Simulation summary

PBE0-D3(BJ)/SMD//B3LYP-D4 with no outer waters gives the aqueous reaction taking the octahedral singlet complex [SnCl2(OH)2(H2O)2] to the trigonal bipyramidal singlet complex [SnCl2(OH)2(H2O)] (balanced with H2O(l)) (remark: not checked against measurements) a ΔG⦵ at 25 °C of 3.7 kJ mol⁻¹.

rev-vdW-DF2 predicts that c-C(CHC)CHCHCHCH/Ni(111) (remark: this method missed its lab check) has an energy of formation from CH4(g) and H2(g) of 6.84 eV.

RPBE//r2SCAN+rVV10 predicts that the reaction SiH2Cl2(g) → SiH2Cl* + Cl* (dissociative adsorption) at the two atoms of one dimer (bare Si and bare Si) on H-terminated Si(001)-(2×1) apart from the reaction site, with one Ga atom in the nearest equivalent top-layer site not bonded to the reaction site (Ga with no H attached, in-plane cell area 2.36 nm2) (remark: r2SCAN+rVV10 missed its lab check on barriers) has an Ea from the adsorbed state of 0.06 eV, a TS energy vs. separated reactants of 0.20 eV, a reverse barrier height Eb,rev of 1.90 eV and an overall activation energy, largest rise from any state to a later one of 0.20 eV.

r2SCAN ΔSCF on r2SCAN+rVV10 geometries gives a C atom (bonded to 4 C) of gaseous neopentane (molecule in isolation) a C 1s BE (vs. E_vac, one-point calibration to experiment) of 290.69 eV, a C 1s chemical shift referenced to the carbon atom bonded to 4 H in the free CH4 molecule of -0.15 eV, a C 1s BE shift, initial-state part (reference: C bonded to 4 H in gas-phase CH4) of 0.89 eV and a final-state term of ΔBE(C 1s) vs. gas-phase CH4 (reference C bonded to 4 H) of -1.04 eV.

r2SCAN+rVV10 predicts that the reaction O-H* + SiH3(NiPr2) → O-SiH3* + HNiPr2 (first ligand exchange) on hydroxylated α-Al2O3(0001), with 15.3 bridging OH per nm² (1.37 nm² cell) has a ZPE correction to the activation barrier, relative to the adsorbed state of -0.10 eV, a difference in zero-point energy between the transition state and the separated reactants of -0.08 eV, a zero-point energy correction to the adsorption energy before reaction of 0.02 eV and a zero-point vibrational energy (ZPVE) correction to the reaction energy between separated reactants and separated products of 0.03 eV.

scalar-relativistic r2SCAN predicts that a free pair of neutral yttrium and gold atoms (different orbitals for different spins, lowest state found) has a ⟨S²⟩ value at R = 0.8 Å of 2.03, a ⟨S²⟩ value at R = 0.9 Å of 2.03, a ⟨S²⟩ value at R = 1 Å of 2.02, a ⟨S²⟩ value at R = 1.1 Å of 2.02, a ⟨S²⟩ value at R = 1.2 Å of 2.02 and a ⟨S²⟩ value at R = 1.3 Å of 2.01.

PBE0-D3(BJ)//ωB97X-D3(BJ) gives the dissociation of MoSCl3 into MoCl3 and S in the gas phase (remark: not checked against measurements) a 0 K bond dissociation energy of 3.96 eV.

ωB97M-V/C-PCM//B3LYP-D4 predicts that Si–N bond cleavage by HF at SiF2-NH in the SiF2NH(SiH2NH)2 ring (silicon nitride cluster model) in aqueous solution (explicit solvation by 3 further H2O, 1 mol dm⁻³ etchant, associative mechanism as an alternative to the lowest route found) (remark: this method missed its lab check; ωB97M-V's Si-N barriers are far below those from measured etch rates) has a free energy of activation ΔG_act (25 °C, max. rise from reactants or any prior minimum) of 68.2 kJ mol⁻¹.

HISS gives Nb on Hf's site next to a vacancy of O in monoclinic HfO2 in P21/c (on the O site with 3 Hf neighbours at a mean 2.08 Å, net spin 1 μB at charge +2 and 0 μB at charge +1) (remark: a lower electronic state was found; the host also self-traps holes; such barriers missed their lab check, and real ones can be far lower) a classical barrier for hole capture at charge state +1 (configuration-coordinate diagram) of 2.41 eV and a Marcus barrier height for hole trapping at the defect with charge +1 of 1.88 eV.

rev-vdW-DF2//r2SCAN+rVV10 predicts that the reaction Ru(tmm)(CO)3 → Ru(tmm)(CO)2* + CO (Ru(tmm)(CO)3 = tricarbonyl(trimethylenemethane)ruthenium) at a full inhibitor layer of butylamine (bound by BuNH2 → C4H11N*; 1.7 per nm²), less one molecule per cell, on amorphous Si3N4 with 4.3×10¹⁴ cm⁻² NH2 and 4.3×10¹⁴ cm⁻² NH (1.16 nm² supercell) (remark: not checked against measurements; a lower path may exist; an unconfirmed saddle; its edge-sharing tetrahedra may be unusually reactive; one patch of a glass that a learned potential made; other bonds change too; the slab has a lower form; the top may be a constrained point on the way into the layer) has an apparent activation energy relative to the separated reactants of 0.95 eV, an activation barrier relative to the adsorbed state of 1.58 eV and a change in transition-state energy due to the inhibitor (inhibited − uninhibited, most favorable site on each) of -0.03 eV.

rev-vdW-DF2 gives Co_2 on clean Si(100)-p(2×2) with buckled dimers (before reaction with the surface) (remark: the same calculation in r2SCAN+rVV10 missed its lab check; an atom lies within the surface; the flat form isn't level) an energy of the heaped or upright form less the flat-lying form of 0.52 eV.

r2SCAN+rVV10 gives an individual Mo adatom on a one-atom-thick Pd overlayer lattice-matched to its Mo(110) substrate (remark: this method missed its lab check on metal adatoms; functionals disagree on its spin; the added element's arrangement is assumed) an adsorption energy relative to the free atom (negative = bound) of -2.669 eV.

PBE0-D3(BJ)/SMD//B3LYP-D4 predicts that the Si(SiH3)(OH)F-SiH3 + CH3CO3H reaction (aqueous Si-Si oxidation, cluster model of Si) (extra explicit H2O: 3, etchant: 1 mol/L, reaction type: multistep oxidation) (remark: this method missed its lab check) has a Gibbs energy change ΔG for forming the prereaction complex from the separated reactants at 25 °C of 14.6 kJ mol⁻¹, a Gibbs energy of activation for TS1 measured from the separated reactants (Si-O formation and H transfer, 25 °C) of 42.8 kJ mol⁻¹, a G_rel of the intermediate (adduct, 25 °C, separated reactants as reference) of 42.2 kJ mol⁻¹, a Gibbs free energy of TS2 (Si–O bond formation, Si–Si and O–O bond cleavage) relative to the separated reactants at 25 °C of 50.6 kJ mol⁻¹ and a ΔGPC relative to isolated reactants (T = 25 °C) of -510.5 kJ mol⁻¹.

ωB97M-V//r2SCAN+rVV10 gives the reaction SiCl4(g) + H* → SiCl3* + HCl(g) (exchange with a surface group; the two bonds swap partners) at a surface Ge atom on hydrogen-passivated germanium (110) surface (1.36 nm² surface cell) (remark: not checked against measurements) an adsorption energy prior to reaction, negative for binding of -0.35 eV and an E(separated products) − E(separated reactants) of 0.52 eV.

r2SCAN with semicore states predicts that an O atom (bonded to 3 In and 1 Zn at 1.96 to 2.19 Å) in amorphous 2:2:1 indium-gallium-zinc oxide (quenched structure 3, no defects) (remark: such values missed their lab check; a learned potential made the glass) has a ¹⁷O NMR quadrupolar coupling parameter C_Q of 2.66 MHz.

r2SCAN+rVV10 gives a freestanding Hf0.5Zr0.5O2 membrane with (011) faces and 8 cation layers, derived from the monoclinic P21/c polymorph (Hf and Zr ordered on alternate planes, bare slab biaxially strained by +1.5%) (remark: this method missed its lab check) a Δd_7,8/d_bulk (cation layers counted from the higher-vacuum-level face) of -20.3 %.

r2SCAN with semicore states gives an O atom (bonded to 2 In and 1 Zn at 1.89 to 2.06 Å) (the higher in coupling of 2 such) in a-InGaZnO4 obtained at a quenching rate of 3 K ps⁻¹ (quenched structure 3, no defects) (remark: such values missed their lab check; a learned potential made the glass) a ¹⁷O NMR quadrupolar coupling parameter C_Q of 5.59 MHz.

r2SCAN + SOC + Boltzmann transport with a constant mean free path gives CSnY3 in Pm-3m, no. 221 (r2SCAN-optimized geometry) (remark: not checked against measurements) a transverse orbital magnetoresistance Δρ/ρ at Bλ = 100 T nm (averaged over three axes) of 0.42 %, a transverse orbital magnetoresistance Δρ/ρ at Bλ = 1000 T nm (averaged over three axes) of 14 %, an orbital LMR at B × MFP = 100 T nm (mean of three axes) of 0.062 % and an orbital LMR at B × MFP = 1000 T nm (mean of three axes) of 1.8 %.

rev-vdW-DF2 gives Mo(NMe2)4 adsorbed on bare β-Mo2N(001) (coverage 0.69 per nm², intact) (remark: the surface is metastable, as it has a lower form) a shortest Mo(ads)–Mo(surf) bond of 2.58 Å.

r2SCAN-D4//ωB97X-D3(BJ) gives the gas-phase dissociative electron attachment e⁻ + MnMe2 → MnMe + CH3⁻ (remark: not checked against measurements; a ground state's spin is unsure) a thermochemical onset at 0 K of 2.69 eV.

RPBE on rescaled rev-vdW-DF2 geometries gives upward diffusion of subsurface hydrogen at the Co/Si-terminated (110) facet of CoSi2 (1.2 hydrogen atoms per square nanometer, reaching the best surface site from the best buried site no deeper than 2.15 Å) (remark: not checked against measurements) an energy barrier for the entire pathway, neglecting zero-point vibrational energy of 0.05 eV.

harmonic transition-state theory on optB88-vdW//rev-vdW-DF2 gives the reaction Ni(CH3N(CH3)CH2C(CH3)O)(dmap)* → Ni(dmap)* + CH3N(CH3)CH2C(CH3)O* on Si-terminated NiSi2(111) (dmap: 1-dimethylamino-2-propoxide) (remark: the same calculation in rev-vdW-DF2 missed its lab check on barriers) a log₁₀ of the forward rate constant kf (s⁻¹) at 200 °C of 8.9, a log₁₀ of the forward rate constant kf (s⁻¹) at 300 °C of 9.6, a log₁₀ of the forward rate constant kf (s⁻¹) at 400 °C of 10.1 and a log10(k_rev/s⁻¹) at 300 °C, per site at unit coverages of -0.7.

r2SCAN predicts that InP (F-43m) with 6.25% of the P atoms replaced by S (1.2×10²¹ cm⁻³) (periodically repeated neutral impurity, at the pure host's r2SCAN+rVV10 lattice constants, SOC not included) (remark: the same calculation in HSE06 missed its lab check) has a theoretical Δ(EC − EV) on doping for the host-like band edges of -0.072 eV.

RPBE on r2SCAN+rVV10 geometries predicts that Au/1H-MoSe2 free-standing monolayer with a four-Se vacancy cluster made of two adjacent empty columns (one Au atom) (remark: not checked against measurements) has an out-of-plane migration barrier through the layer from the landing site of 1.66 eV.